DFT results

[r²SCAN] Sr4CaCdPNBi2 (P4mm): θ_D^el = 233.7 K
[optPBE-vdW] zinc-blende BeS (F-43m): calculated widest gap in the density of states around E_F = 3.333 eV, calculated gap between the highest occupied and lowest unoccupied levels = 3.333 eV; vs measured: band gap = 5.5 eV
[HSE06] NbNiAl2(1 1 0) (P4/mmm), thickness t = 4.0 Å: E_vac − E_F = 4.4 eV
[r²SCAN] TiMoN(1 0 0) (P4/nmm), thickness t = 4.6 Å: E_surf = 2.9 J m-2
[LDA] Ni13Au3 (Amm2), platinum atom occupying a gold lattice site (next to 2 Au and 10 Ni), 1/6 substitution: DOS within ~0.4 eV of E_F = 1.546 states/eV per atom, cell spin magnetic moment = 15.5 μ_B, maximum site-projected spin moment = 0.643 μ_B
[GGA-PBEsol] Pt2Si3 (P63/mmc), Ga substituting for Si (6-fold site), 1 in 24: DOS within ~0.4 eV of E_F = 0.292 states/eV per atom
[rVV10] ZrNbTe4 (P-3m1), vanadium atom occupying a niobium lattice site, 1/4 substitution: ΔE_sub = 0.3 eV
[OFR2] MgCdPt4Ga2 (Cmmm): heat of formation = -0.6 eV atom⁻¹
[PET-MAD-S 1.6 (machine-learned potential)] ZrTa5C6 (Cmmm): heat of formation = -0.8 eV atom⁻¹
[WC] Y3Se2S2(0 0 1) (C2/m), thickness t = 6.8 Å (remark: doubtful: it includes the strain energy of another functional's geometry): E_surf = 0.5 J m-2
[LDA] hafnium triselenide (P21/m), ultrathin sheet, 3 monolayers: electron affinity = 5.1 eV
[r²SCAN] Ti5Ni3Pd3Al (Imm2): DOS within ~0.4 eV of E_F = 1.038 states/eV per atom, excess enthalpy over a mechanical mixture of Immm Ti5Ni6Al and Immm Ti5Pd6Al = 36.31 meV per atom
[WC] Ba2In5Al2Ga (P-4m2): DOS within ~0.4 eV of E_F = 0.308 states/eV per atom
[r²SCAN] Sr2Mg5Si3 (P4mm), neutral hydrogen interstitial defect, calculated in a cell of 30 atoms: largest atomic shift in the host crystal = 0.064 Å
[r²SCAN] VFe2Pt3, (110)-oriented slab, ~8 Å thick ({110} of the parent tetragonal lattice) (remark: doubtful): DOS within ~0.2 eV of E_F = 0.868 states/eV per atom, spin polarisation near the Fermi level = -36.69 %, maximum site-projected spin moment = 3.388 μ_B
[rev-vdW-DF2] SrGe2As2 (R-3m), sheet, 2 layers: electron affinity = 4.1 eV